Calculated properties

| formula | system | theory | remark | thermodynamic energy threshold E_thr at 0 K [eV] |
|---|---|---|---|---|
| electron attachment to an isolated H3PO4 molecule with dissociation into neutral PO(OH)2 and the OH⁻ anion | parent molecule: phosphoric acid | PBE0-D3(BJ)//ωB97X-D3(BJ) | not checked against measurements | 3.40 |
| the gas-phase dissociative electron attachment e⁻ + TaHF3 → TaF3 + H⁻ | - | CCSD(T)//ωB97X-D3(BJ) | not checked against measurements | 1.79 |
| the gas-phase dissociative ionization e⁻ + VCp2 → VCp⁺ + Cp + 2 e⁻ | - | PBE0-D3(BJ)//ωB97X-D3(BJ) | not checked against measurements | 10.60 |
| F⁺ fragment ion production via e⁻ + CHF2CF2 → C2HF3 + F⁺ + 2e⁻ in the gas phase | parent molecule: 1,1,2,2-tetrafluoroethyl radical | CCSD(T)//ωB97X-D3(BJ) | not checked against measurements | 19.82 |
| gas-phase dissociative ionization e⁻ + ReO(OMe) → ReO⁺ + OCH3 + 2 e⁻ | - | r²SCAN-D4//ωB97X-D3(BJ) | not checked against measurements; a ground state's spin is unsure | 13.00 |
| gas-phase DEA reaction C2N2 + e⁻ → NCC⁻ + N | parent molecule: cyanogen | B2GP-PLYP-D3(BJ)//ωB97X-D3(BJ) | not checked against measurements | 5.96 |
| gas-phase dissociative ionization e⁻ + YH(vinyl)2 → Y(vinyl)2⁺ + H + 2 e⁻ | - | B2GP-PLYP-D3(BJ)//ωB97X-D3(BJ) | not checked against measurements | 8.35 |
| gas-phase DEA reaction SbCl2I + e⁻ → SbCl2⁻ + I | - | PBE0-D3(BJ)//ωB97X-D3(BJ) | not checked against measurements; a ground state's spin is unsure | 0.41 |
| gas-phase dissociative electron attachment e⁻ + RhMeF → RhF⁻ + CH3 | - | PBE0-D3(BJ)//ωB97X-D3(BJ) | not checked against measurements; a ground state's spin is unsure | 0.93 |
| the gas-phase dissociative electron attachment e⁻ + HiPr-amd → iPr-amd + H⁻ | parent molecule: N,N'-diisopropylacetamidine | B2GP-PLYP-D3(BJ)//ωB97X-D3(BJ) | not checked against measurements | 3.59 |
| gas-phase ion-pair formation e⁻ + SnMe2Et → SnMe2⁻ + C2H5⁺ + e⁻ | - | CCSD(T)//ωB97X-D3(BJ) | not checked against measurements | 8.82 |
| gas-phase ion-pair formation e⁻ + InCl3(py) → InCl3⁻ + pyridine⁺ + e⁻ | py: pyridine | ωB97M-V//ωB97X-D3(BJ) | not checked against measurements | 8.11 |
| gas-phase dissociative electron attachment e⁻ + Cu(OMe) → Cu + OCH3⁻ | - | r²SCAN-D4//ωB97X-D3(BJ) | not checked against measurements | 1.06 |
| gas-phase dissociative electron attachment e⁻ + Se(NH2)(NEtMe) → Se(NEtMe)⁻ + NH2 | - | ωB97M-V//ωB97X-D3(BJ) | not checked against measurements | 0.76 |
| the gas-phase dissociative electron attachment e⁻ + CrO2I2 → CrOI2⁻ + O | - | CCSD(T)//ωB97X-D3(BJ) | not checked against measurements; a large triples correction | 1.66 |
| gas-phase dissociative ionization e⁻ + TaO(OMe)3 → TaO(OMe)2⁺ + OCH3 + 2 e⁻ | - | PBE0-D3(BJ)//ωB97X-D3(BJ) | not checked against measurements | 12.01 |
| the gas-phase dissociative electron attachment e⁻ + BiH3 → BiH2⁻ + H | - | r²SCAN-D4//ωB97X-D3(BJ) | not checked against measurements | 1.21 |
| gas-phase DEA reaction ReOF2 + e⁻ → ReOF + F⁻ | - | ωB97M-V//ωB97X-D3(BJ) | not checked against measurements | 2.11 |
| electron attachment to an isolated Ta(SiH3)F4 molecule with dissociation into neutral TaF4 and the SiH3⁻ anion | - | ωB97M-V//ωB97X-D3(BJ) | not checked against measurements | 0.87 |
| appearance of Mo⁺ from gas-phase MoBr under electron impact (co-products: Br + 2 e⁻) | - | CCSD(T)//ωB97X-D3(BJ) | not checked against measurements; includes a large, rough spin-orbit shift | 10.24 |
| reaction YO(OH)(g) + e⁻ → Y(OH)⁺(g) + O⁻(g) + e⁻ | - | B2GP-PLYP-D3(BJ)//ωB97X-D3(BJ) | not checked against measurements | 10.82 |
| gas-phase dissociative electron attachment e⁻ + SiH(OEt) → SiH⁻ + OEt | - | PBE0-D3(BJ)//ωB97X-D3(BJ) | not checked against measurements; a structure keeps a stray imaginary mode | 3.06 |
| O-atom loss on electron ionization of gaseous HfOCl2 (products: HfCl2⁺ + O + 2 e⁻) | - | PBE0-D3(BJ)//ωB97X-D3(BJ) | not checked against measurements | 14.56 |
| the gas-phase ion-pair formation e⁻ + Zr(SH)3 → Zr(SH)2⁺ + SH⁻ + e⁻ | - | ωB97M-V//ωB97X-D3(BJ) | not checked against measurements | 8.52 |
| the gas-phase dissociative electron attachment e⁻ + Nb(NtBu)Br → NbBr⁻ + NtBu | - | PBE0-D3(BJ)//ωB97X-D3(BJ) | not checked against measurements; a ground state's spin is unsure | 4.07 |
| gas-phase dissociative ionization e⁻ + ZnEt(NHtBu) → ZnEt⁺ + NHtBu + 2 e⁻ | - | B2GP-PLYP-D3(BJ)//ωB97X-D3(BJ) | not checked against measurements | 10.26 |
| gas-phase dissociative electron attachment e⁻ + Si(nPr)(OMe) → Si(OMe) + nPr⁻ | - | CCSD(T)//ωB97X-D3(BJ) | not checked against measurements | 3.01 |
| gas-phase dissociative ionization e⁻ + Se(NMe2)2 → Se(NMe2) + NMe2⁺ + 2 e⁻ | - | CCSD(T)//ωB97X-D3(BJ) | not checked against measurements; a ground state's spin is unsure; the ion is taken intact, though it has a lower isomer | 10.84 |
| the gas-phase dissociative ionization e⁻ + nBuOH → nPr⁺ (rearranged) + CH2OH + 2 e⁻ | parent molecule: 1-butanol | CCSD(T)//ωB97X-D3(BJ) | - | 10.93 |
| the gas-phase dissociative electron attachment e⁻ + HfF3Cl → HfF3⁻ + Cl | - | r²SCAN-D4//ωB97X-D3(BJ) | not checked against measurements | 4.29 |
| gas-phase DEA reaction TaOCl3 + e⁻ → TaOCl2 + Cl⁻ | - | ωB97M-V//ωB97X-D3(BJ) | not checked against measurements | 1.25 |
| gas-phase dissociative electron attachment e⁻ + MoCl4(OiPr) → MoCl3(OiPr) + Cl⁻ | - | r²SCAN-D4//ωB97X-D3(BJ) | not checked against measurements | -0.94 |